SiGe in P-6m2, #187 | GW (G0W0@PBE) | calculated minimum direct band gap: 1.114 eV